According to DFT-HSE06, La4N2Te3 (C2/c, #15) has a calculated band gap of 1.79 eV.

At the DFT (LDA) level, aluminium oxide (Al2O3) (P63/mmc, #194) (lattice parameters set to Ga2O3 values) shows a calculated band gap of 3.25 eV. As measured, unstrained Al2O3 (phase not stated) has a band gap of 9.0 eV (approximate).

According to mBEEF, Mg2Cd3HgS6 (P3m1, #156) has a calculated band gap of 1.52 eV.

At the DFT-HSE06 level, KRbAu2 (P4/mmm, #123) shows a calculated band gap of 0.00 eV.

According to evGW0@r2SCAN, MnAl2Te4 (I-42m, #121) (+3.38% shear deformation between [001] and [110]) has a calculated band gap of 2.57 eV.

At the DFT-HSE06 level, CrB-type niobium monoboride (Cmcm, #63) (+3% (010) biaxial strain) shows a calculated band gap of 0.00 eV. Experiment gives unstrained NbB (B_f, Cmcm) a band gap of 0 eV (a metal, no gap).

At the DD-RSH-CAM level, AlGaN2 (P3m1, #156) (m/n superlattice, m = 2, n = 2) shows a calculated band gap of 4.85 eV.

At the r2SCAN-L level, YPd2AgGa2 (P-3m1, #164) shows a calculated band gap of 0.00 eV.

At the DFT-r2SCAN level, Al3As2Sb (Imm2) shows a calculated band gap of 1.35 eV.

At the DFT-HSE06 level, Cu2SnSb (R3m, #160) (lattice parameters set to Au2SnSb values) shows a calculated band gap of 0.00 eV.

At the DFT-HSE06 level, AgCuAl2Se4 (I-42m, #121) shows a calculated band gap of 1.78 eV.

At the vdW-DF-C09 level, lucabindiite (KAs4O6Cl) shows a calculated band gap of 2.97 eV.

According to HSEsol, InAl6Sb3As4 (C2/m, #12) has a calculated band gap of 0.00 eV.

At the DFT-PBEsol level, BaSrScTaO6 (Cm, #8) shows a calculated band gap of 3.32 eV.

According to DFT-r2SCAN, LuCuSnS3 (P21/m, #11) has a calculated band gap of 1.44 eV.

At the DFT-PBEsol level, dipotassium telluride (K2Te) (Fm-3m, #225) (+4.5% [001] uniaxial strain) shows a calculated band gap of 2.05 eV.